[GGA-PBE] rhombohedral Mg₂Cu₃Zn [R3̄m, no. 166], point defect Li_{Zn}, 1 out of 4: lattice constant a = 5.054 Å, lattice constant c = 12.19 Å, mean distance from the doped site to its 6 nearest neighbours = 2.494 Å, change in volume per atom = -0.163 %